crystal  symmetry  system  functional  remark  result
rutile SnO2(110) fluorinated to a coverage of 9.3 F atoms/nm²  -  reaction Sn* + F* + CH4(g) → Sn(CH3)* + HF(g) at a top Sn atom (originally bonded to 5 O and 1 F), 1.29 nm² cell  rev-vdW-DF2//r2SCAN+rVV10  not checked against measurements; a state may be metastable; sensitive to the slab's thickness  ΔE_uptake of the ligand 0.38 eV
tetragonal TaAs (tantalum monoarsenide)  No. 109  freestanding nanowire (growth direction [110], diameter 0.43 nm), 4 atoms per repeat, as Ta2As2, 300 K, current along the wire  RPBE on rescaled r2SCAN geometries  not checked against measurements  ballistic conductance for a Fermi level shift of -0.2 eV 0.998 G₀; ballistic conductance for a Fermi level shift of -0.1 eV 1.61 G₀; ballistic conductance for a Fermi level shift of +0.1 eV 2.00 G₀; ballistic conductance for a Fermi level shift of +0.2 eV 2.00 G₀
tetragonal Nb4N5  No. 87  r2SCAN structure  HSE06 + Boltzmann transport with a constant mean free path  the same calculation in r2SCAN missed its lab check; so anisotropic that a polycrystal's value can lie far from the mean  ordinary Hall coefficient for B ∥ a and ωcτ ≪ 1 at 295 K (RH < 0 for electrons) -2.49 ×10⁻¹⁰ m³/C; normal Hall coefficient at 295 K in a weak magnetic field parallel to c (negative for n-type conduction) -15.2 ×10⁻¹⁰ m³/C; orientationally averaged weak-field ordinary Hall coefficient at 295 K -6.73 ×10⁻¹⁰ m³/C
initially clean Ru(0001) after adsorption of 7.9 Cl atoms per nm²  -  reaction Cl(g) → Cl(surface), 0.76 nm² cell  r2SCAN+rVV10  this method missed its lab check  mean reaction energy between zero coverage and this coverage -3.79 eV
(10-10) surface of β-Si3N4 with NH2 and NH coverages of 4.5 and 4.5 nm⁻²  -  Cl atom (no bond to the surface; accepting 3 H bonds from N) of reacted HCl (split into Cl (with no bond to the surface) and H (on N)), coverage 0.76 per nm²  HSE06 ΔSCF on r2SCAN+rVV10 geometries  not checked against measurements; other products may be lower  Cl 2p3/2 binding energy shift relative to Cl bonded to H in gas-phase HCl -6.07 eV
α-quartz silicon(IV) oxide  No. 154  substitutional gold impurity at the silicon site, charge 0, spin 1/2, about C1 symmetry, nucleus: Si with 4 O at 1.60 to 1.65 Å, 4.81 Å from the atom with the most spin  DFT-HSE06  the isotropic part lacks core polarization  ²⁹Si principal hyperfine coupling constant (smallest in magnitude) 13.9 MHz; intermediate-magnitude principal value of the ²⁹Si hyperfine tensor 15.0 MHz; ²⁹Si A-tensor eigenvalue of greatest magnitude 15.1 MHz
bare Ru(0001) versus methylated amorphous SiO2 (a model of SiOCH), with 2.8 Si-CH3 and 1.4 OH per nm²  -  initial uptake of (1-ethyl-1,4-cyclohexadiene)(ethylbenzene)ruthenium after the inhibitor butanal (100 Pa; a full layer wherever it stays), precursor at 10 Pa  transition-state theory on rev-vdW-DF2//r2SCAN+rVV10 (no better than guessing on published processes)  this method missed its lab check on sticking probabilities; first steps on ideal surfaces, not a film's selectivity; one patch of a glass that a learned potential made; the limits are for a further step that takes 1 s or no time; the slab may have a lower form; this approach missed its lab check on selectivity; uptake on Ru(0001) is rough; uptake on SiOCH may be too low  lower bound on the uptake rate on Ru(0001) relative to that on SiOCH at 150 °C, as log10 -9.6; lower bound on the uptake rate on Ru(0001) relative to that on SiOCH at 250 °C, as log10 -7.4; lower bound on the uptake rate on Ru(0001) relative to that on SiOCH at 350 °C, as log10 -5.8; upper limit of the log10 uptake-rate ratio Ru(0001)/SiOCH at 150 °C -7.1; upper limit of the log10 uptake-rate ratio Ru(0001)/SiOCH at 250 °C -2.7; upper limit of the log10 uptake-rate ratio Ru(0001)/SiOCH at 350 °C -0.5
bare monoclinic HfO2(001)  -  etch step *HfF2 + HF(g) → *HfF2-F + H (on 1 O) (HF splitting its H-F bond; once the site has reacted with 2 HF), 1.06 nm² cell  rev-vdW-DF2//r2SCAN+rVV10  not checked against measurements; other bonds change too; the surface is metastable, as it has a lower form  reaction energy ΔE for the same dissociation step (most stable product found relative to the isolated reactants, possibly bonded differently than in the equation) -1.40 eV
I/RuAl(110) with 8.0 I atoms nm⁻² adsorbed on the originally clean surface  -  1.00 nm² cell  r2SCAN+rVV10  r2SCAN+rVV10's magnetism here may be an artefact; this method missed its lab check on level shifts  electron work function 4.15 eV; work function change relative to the unmodified surface -0.68 eV
the aqueous cleavage of the Si-N bond of SiH3-NHSiH3 (a cluster model of hydrogen-rich nitride or polysilazane) by HF2⁻  -  3 further explicit waters, etchant at 1 mol/L, associative path  r2SCAN-D4/SMD//B3LYP-D4  this method missed its lab check; no saddle was found, so a constrained structure stands in for it  Gibbs free energy change ΔG on going from the separated reactants to the second TS (Si–N scission) at 25 °C 5.1 kJ mol⁻¹
hexagonal CaPd5  No. 191  r2SCAN structure  LAK  -  G/A (ballistic) across (0001) 0.876 ×10¹⁵ S/m²; G/A (ballistic) across (10-10) 0.592 ×10¹⁵ S/m²; G/A (ballistic) across (11-20) 0.605 ×10¹⁵ S/m²; G/A (ballistic) across (10-11) 0.842 ×10¹⁵ S/m²
B33 HfNi  No. 63  r2SCAN structure, axes a < c < b  r2SCAN + Boltzmann transport with a constant mean free path  this method missed its lab check; a component's sign depends on the scattering that is assumed; the bands' parts of the mean Hall coefficient nearly cancel, so unequal scattering could change even its sign  ordinary Hall coefficient for B ∥ a and ωcτ ≪ 1 at 295 K (RH < 0 for electrons) -0.715 ×10⁻¹⁰ m³/C; ordinary Hall coefficient for B ∥ b and ωcτ ≪ 1 at 295 K (RH < 0 for electrons) 0.859 ×10⁻¹⁰ m³/C; normal Hall coefficient at 295 K in a weak magnetic field parallel to c (negative for n-type conduction) -1.15 ×10⁻¹⁰ m³/C; orientationally averaged weak-field ordinary Hall coefficient at 295 K -0.334 ×10⁻¹⁰ m³/C
low-density a-InGaZnO4 (ρ = 4.75 g/cm³)  -  Ga atom (neighbours O at 1.82, 1.85 and 1.88 Å; H at 1.62 Å; nearest metal Zn at 2.96 Å; 1.62 Å from the defect) at an O vacancy holding two H (charge +2; as one H on metal and a hydroxyl; the missing O was bonded to 2 In, 1 Ga and 1 Zn; nearest metals Zn at 2.0 Å, Ga at 2.1 Å, In at 2.6 Å, In at 2.7 Å and Ga at 3.3 Å)  LAK on r2SCAN geometries  such values missed their lab check; a learned potential made the glass  ⁷¹Ga quadrupole coupling constant (C_Q) 14.7 MHz; ηQ 0.60
phosphorus–molybdenum neutral-atom pair in isolation  -  lowest electronic state found, positive if the Mo end is positive  scalar-relativistic r2SCAN  -  net electric dipole at a pair distance of 1.1 Å 1.59 D; net electric dipole at a pair distance of 1.2 Å 1.10 D; net electric dipole at a pair distance of 1.3 Å -1.07 D; net electric dipole at a pair distance of 1.4 Å -0.09 D; net electric dipole at a pair distance of 1.5 Å 0.72 D; net electric dipole at a pair distance of 1.6 Å 1.38 D
aqueous conversion of [Ti(C6H6NO6)(OH)(H2O)] (distorted octahedral, singlet, ligand bound by 1 amine N and 3 carboxyl O) to [Ti(C6H7NO6)(OH)2] (octahedral, singlet, ligand bound by 1 amine N and 3 carboxyl O, protonated at carboxyl O)  -  balanced by liquid water; ligand, in any protonation state: nitrilotriacetate  PBE0-D3(BJ)/SMD//B3LYP-D4 with no outer waters  not checked against measurements  standard Gibbs free energy change at 25 °C 11.7 kJ mol⁻¹
amorphous In-Zn oxide (In:Zn = 1:1)  -  O atom (bonded to 2 In and 2 Zn at 1.95 to 2.23 Å), defect-free, quenched sample 1  DFT-r2SCAN  such values missed their lab check; a learned potential made the glass  nuclear quadrupole coupling constant C_Q of ¹⁷O -1.97 MHz; ηQ 0.86
gaseous TeI2⁻  -  doublet, anion of: tellurium diiodide  ωB97X-D3(BJ)  -  ω_harm (mode 1 of 3, numbered by increasing wavenumber) 39 cm⁻¹; ω_harm (mode 2 of 3, numbered by increasing wavenumber) 137 cm⁻¹; ω_harm (mode 3 of 3, numbered by increasing wavenumber) 141 cm⁻¹
gaseous AlMe(OH2)  -  name: aqua(methyl)aluminium  binary-encounter-Bethe (BEB) theory on Hartree-Fock orbitals with an ωB97M-V threshold  not checked against measurements  Maxwell-averaged electron ionisation rate coefficient ⟨σv⟩ at Te = 2 eV 1.7e-15 m³/s; Maxwell-averaged electron ionisation rate coefficient ⟨σv⟩ at Te = 3 eV 7.4e-15 m³/s; Maxwell-averaged electron ionisation rate coefficient ⟨σv⟩ at Te = 5 eV 2.8e-14 m³/s; Maxwell-averaged electron ionisation rate coefficient ⟨σv⟩ at Te = 10 eV 9.8e-14 m³/s
gas-phase dissociative ionization e⁻ + HfCl4(OMe2) → HfCl4⁺ + Me2O + 2 e⁻  -  -  r2SCAN-D4//ωB97X-D3(BJ)  not checked against measurements  thermochemical threshold at 0 K 11.91 eV
product complex of the gas-phase protolysis Pt(acac)2 + HI → Pt(acac)I + Hacac  -  singlet; Hacac: acetylacetone (enol), acac: acetylacetonate  ωB97X-D3(BJ)  -  H-O bond distance (bond that forms during the reaction) 0.99 Å; H–O Mayer BO (bond made in the reaction) 0.91
interstitial Mo in amorphous Zr2Al2O7  -  charge +6, Fermi level at mid-gap, mean over cells' lowest sites  DFT-r2SCAN  not checked against measurements; a learned potential made the glass  E_sol vs. bulk Mo 3.99 eV; solution energy referenced to the isolated Mo atom -1.63 eV
clean (110)-oriented AlAs surface  -  reaction P (adatom) + As (top layer) → P (top layer) + As (adatom) (an adatom's exchange into the top layer), 1.36 nm² cell  rev-vdW-DF2//r2SCAN+rVV10  not checked against measurements; a lower path may exist  E_act 0.75 eV; reverse activation energy 0.91 eV
InP (indium monophosphide)  -  substitutional sodium impurity at the indium site  r2SCAN+rVV10  -  net atomic charge of Na from Bader analysis, defect charge state -2 0.79 e
AlN (aluminium nitride)  -  substitutional selenium impurity at the nitrogen site, charge -1, no free-carrier scattering, 1e20 defects/cm³  PBEsol (partly with r2SCAN force constants) + T-matrix and Boltzmann transport  the same calculation in r2SCAN missed its lab check on dopants that give free carriers  mean rate of pure mass-difference scattering of phonons by defects at 2 THz 0.96 ns⁻¹; mean rate of pure mass-difference scattering of phonons by defects at 3 THz 6.9 ns⁻¹; mean rate of pure mass-difference scattering of phonons by defects at 4 THz 40 ns⁻¹; mean rate of pure mass-difference scattering of phonons by defects at 6 THz 160 ns⁻¹; mean rate of pure mass-difference scattering of phonons by defects at 8 THz 61 ns⁻¹; mean rate of pure mass-difference scattering of phonons by defects at 12 THz 100 ns⁻¹
the reaction Ni(CH2CHCH2)(Cp)* → Ni(Cp)* + CH2CHCH2* on Al/Ni-terminated NiAl(110) precovered with 2.1 CH2CHCH2 per nm²  -  0.94 nm² cell  r2SCAN+rVV10//rev-vdW-DF2  the same calculation in rev-vdW-DF2 missed its lab check on clean surfaces' barriers; DFT didn't follow the whole path; the clean surface's value is doubtful  TS energy shift, covered minus clean surface, gas-referenced -0.30 eV
*CH2CHN(CH2)CH2 → *CH2CHNCH2 + *CH2 on the Si-terminated (111) facet of NiSi2  -  -  r2SCAN+rVV10//rev-vdW-DF2  the same calculation in rev-vdW-DF2 missed its lab check  Ea from the adsorbed reactant 1.48 eV
α-aluminum(III) oxide  No. 167  aluminum vacancy defect adjacent to a substitutional fluorine impurity at the oxygen site, charge 0, spin 1, about C1 symmetry, nucleus: Al with 6 O at 1.82 to 1.99 Å, 1.93 Å from the atom with the most spin  DD-PBE0 on HSE06 geometries  the isotropic part lacks core polarization  isotropic component of the aluminum-27 hyperfine interaction -12.4 MHz; ²⁷Al dipolar hyperfine coupling b (A∥ = a_iso + 2b) 0.71 MHz
short-circuited MoN(0001)/Pca2_1-Hf0.5Zr0.5O2(001)/MoN(0001) heterostructure with each electrode terminated by its Mo plane  -  8 cation planes thick, ordered alloy, NiAs-type MoN strained to fit the film, abrupt single-domain model, polarization counted from cubic fluorite  PBEsol with a finer k-mesh on r2SCAN+rVV10 geometries  the same calculation in HSE06 missed its lab check; the electrode is strained by up to 8.1%  electron barrier height for polarization directed away from the interface 1.13 eV; φBn at the interface where P points from the film into the electrode 1.82 eV; hole injection barrier at the electrode from which the polarization points away 2.91 eV; φBp at the interface where P points from the film into the electrode 2.23 eV
gaseous WF2Cl2⁺  -  cation of: dichlorodifluorotungsten  ωB97M-V//ωB97X-D3(BJ)  -  spin multiplicity of the ground state 2
gas-phase ligand exchange Ru(C2H5)Cp(CO)2 + Al(CH3)3 → Ru(CH3)Cp(CO)2 + Al(C2H5)(CH3)2  -  -  ωB97X-D3(BJ)  -  entropy of the singlet transition state for step 1 of 2 relative to the separated reactants at 298 K and 1 bar -215.2 J/(mol K); ΔZPE‡ relative to separated reactants (singlet path, step 1 of 2) 8.6 kJ mol⁻¹
gaseous FeI2  -  name: iron diiodide  r2SCAN-D4//ωB97X-D3(BJ)  not checked against measurements; probably a little low, as the bonds to iodine come out too short  electron affinity at the fixed neutral geometry 2.33 eV; anion vertical detachment energy 2.37 eV
hexagonal Re (rhenium)  No. 194  hydrogen hopping between interstitial positions, at the highest saddle for diffusion along [001], H next to 3 Re  DFT-r2SCAN  -  vibrational quantum of H for the lower of two modes orthogonal to the reaction coordinate (rigid host) 247 meV; higher H vibrational frequency ħω normal to the jump path in a rigid host lattice 247 meV